Simulation summary

MACE-MPA-0 (machine-learned potential) gives rhombohedral RhCo$_3$Pt [R3m] a stiffness matrix element C44 of 72.32 GPa.